Calculated properties

We ran mTASK on Cd2GeSe4 (I-42m) (+2.4% biaxial strain in the (001) plane, other dimensions held) and found that its calculated minimum vertical band gap is 2.772 eV.
We ran HSE06 on KAgRbIrH6 (F-43m) and found that its calculated band-gap energy is 3.82 eV.
When CaIn2S3O (No. 8) is calculated with HSE06, the calculated band-gap energy is 2.56 eV.
When CdB2PbO6 (No. 148) is calculated with HSE06, the lowest Γ-point phonon frequency excluding acoustic modes (imaginary reported as negative) is 117.2 cm^-1.
When SnSiSe3 (No. 14) is calculated with rVV10, the K0 is 23 GPa.
We ran r²SCAN-L on TiCuGe (No. 189) and found that its average volume per atom is 14.5 Å³ per atom.
We ran HSE06 on BeZnTe2 (No. 160) (+3% biaxial strain parallel to (0001)) and found that its calculated band-gap energy is 2.64 eV.
We ran PET-OMat-S (machine-learned potential) on Ca2ZnSn (No. 123) and found that its polycrystalline shear modulus in the Voigt-Reuss-Hill approximation is 25.11 GPa, its polycrystalline Young's modulus (Hill) is 60.46 GPa, its stiffness matrix element C11 is 70.24 GPa, its stiffness matrix element C12 is 3.71 GPa, its stiffness matrix element C13 is 26.15 GPa and its stiffness matrix element C33 is 54.52 GPa.
When ordered Ba0.5Ca0.5F (No. 166) is calculated with r²SCAN, the lowest Γ-point phonon frequency excluding acoustic modes (imaginary reported as negative) is 109.1 cm^-1.
We ran r²SCAN on RhTeS2 (No. 12) (+1.6% biaxial strain parallel to (001)) and found that its unit-cell parameter a is 6.291 Å, its unit-cell edge length b is 3.623 Å, its lattice constant c is 7.882 Å, its ρ_calc is 5.639 g/cc, its mean nearest-neighbour distance is 2.456 Å and its shortest Rh nearest-neighbour distance is 2.390 Å.
We ran HSE06+D3(BJ) on beta-ZrNBr and found that its calculated band-gap energy is 2.33 eV.
We ran mBJ on K2MgZrS4 (No. 10) and found that its calculated band-gap energy is 2.01 eV.
We ran HSE06 on ThTeF2 (No. 59) (remark: without LO-TO splitting) and found that its maximum zone-center phonon frequency (no LO-TO splitting) is 384 cm^-1.
We ran r²SCAN on LiTaIrAl (No. 216) (under biaxial strain of +4.5% in the (001) plane, other dimensions fixed) and found that its strain energy is 69.59 meV atom⁻¹ and its mean in-plane stress (negative in compression) is 15.56 GPa.
When ZrAuIn (No. 216) is calculated with r²SCAN (remark: without LO-TO splitting), the maximum zone-center phonon frequency (no LO-TO splitting) is 175 cm^-1.
We ran GW (G₀W₀@HSE06) on Cd2HgSeTe2 (No. 1) and found that its calculated band-gap energy is 0.90 eV.
When NbMoSeTe3 (No. 156) is calculated with r²SCAN, the magnetic moment per atom is 0.14 μB per atom.
We ran PBEsol on TiCoCuAl (Pmmm) and found that its K0 is 169 GPa.
When AgAuSn8 (No. 21) is calculated with HISS, the calculated band-gap energy is 0.00 eV.
When Na3Sr3P2Sb (P-62m) is calculated with r²SCAN, the reciprocal of the direction-averaged inverse hole effective mass is 0.429 m₀.
When LiInSSe (No. 24) is calculated with SevenNet-0 (machine-learned potential), the K0 is 31 GPa.
When Si7C (I-42m) (at 5 GPa) is calculated with MEAM (force field), the average volume per atom is 16.8 Å³ per atom.
We ran LDA on TaNb3 (P2/m) and found that its average volume per atom is 17.2 Å³ per atom.
We ran HSE06 on BaSrCdMoO6 (No. 216) (in the unit cell of BaSrZnMoO6) (remark: without LO-TO splitting) and found that its maximum zone-center phonon frequency (no LO-TO splitting) is 951 cm^-1.
We ran PBEsol+DMFT on ZrNbMo (I4mm) and found that its largest paramagnetic-state d-shell local moment at long times is 0.152 μB, its maximum instantaneous local moment of a d shell is 1.747 μB and its effective mass enhancement is 1.089.
We ran optPBE-vdW on ZnSnSb2 (I-42d) (remark: without LO-TO splitting) and found that its maximum zone-center phonon frequency (no LO-TO splitting) is 185 cm^-1.
We ran mBJ on SrPbF4 (No. 166) and found that its calculated band-gap energy is 6.48 eV.
We ran HSE06 on NaBeP (No. 194) and found that its average volume per atom is 17.0 Å³ per atom.
We ran mBJ on ScY4N5 (No. 87) and found that its calculated minimum vertical band gap is 1.470 eV.
When K2PbZnF6 (No. 225) is calculated with PET-MAD-S 1.6+D3(BJ) (machine-learned potential), the formation enthalpy is -2.75 eV per atom.
When AuAsTe4 (No. 12) (at 1.5 GPa) is calculated with r²SCAN, the near-Fermi-level density of states (DOS, window half-width ≈ 0.2 eV) is 0.467 states/eV per atom.
When PtPdSe4 (No. 12) (-1.5% biaxial strain parallel to (100)) is calculated with r²SCAN+D3(BJ) (remark: without LO-TO splitting), the maximum zone-center phonon frequency (no LO-TO splitting) is 240 cm^-1.